{"compound": "AgGa5Te8", "space_group": "#111", "method": "HSE06+D3", "theoretical VBM–CBM gap [eV]": 1.00}